Calculated properties

HSE06 on r²SCAN geometries run on amorphous InGaZnO4, Ga atom (bonded to 4 O; 3.37 Å from the defect) at interstitial H (charge +1; as a hydroxyl; nearest metals Ga at 2.4 Å, Zn at 2.5 Å, In at 2.7 Å, Ga at 2.8 Å and In at 3.1 Å) (remark: such values missed their lab check; a learned potential made the glass) finished: quadrupole coupling C_Q of ⁷¹Ga = 30.1 MHz
HSE06 on r²SCAN geometries run on amorphous oxide of Ga and Zn in the atomic ratio 1:5, Ga atom (bonded to 4 O; 2.39 Å from the defect) at interstitial H (charge -1; as a hydroxyl; nearest metals Ga at 2.4 Å, Zn at 2.5 Å, Zn at 2.5 Å, Zn at 2.6 Å and Zn at 3.0 Å) (remark: such values missed their lab check; a learned potential made the glass; it may ionize in a larger cell; metals trap two of the electrons, and in HSE06 such forms are almost never as stable as charge +1; includes a lasting rearrangement of the glass) finished: quadrupole coupling C_Q of ⁷¹Ga = -20.2 MHz
HSE06 on r²SCAN geometries run on amorphous oxide of Ga and Zn in the atomic ratio 1:2, Ga atom (bonded to 4 O; 2.37 Å from the defect) at interstitial H (charge -1; as a hydroxyl; nearest metals Zn at 2.4 Å, Ga at 2.4 Å, Zn at 2.4 Å, Zn at 2.7 Å and Zn at 2.7 Å) (remark: such values missed their lab check; a learned potential made the glass; metals trap two of the electrons, and in HSE06 such forms are almost never as stable as charge +1) finished: quadrupole coupling C_Q of ⁷¹Ga = 10.7 MHz
HSE06 on r²SCAN geometries run on amorphous mixed oxide of indium, gallium and zinc in the atomic proportions 1:1:2, Ga atom (bonded to 4 O at 1.82 to 1.84 Å), melt-quench model no. 5, without defects (remark: such values missed their lab check; a learned potential made the glass) finished: quadrupole coupling C_Q of ⁷¹Ga = -7.5 MHz